Simulation summary

Crystal  Symmetry  Functional  Theoretical least direct gap [eV]
Li5HS2  P63/mmc  DFT-PBE  3.93